GAM run on hexagonal TaRuGe in #187, (11-20)-oriented surface, film thickness 6.4 Å finished: density of states within about 0.2 eV of the Fermi energy = 0.984 states/eV per atom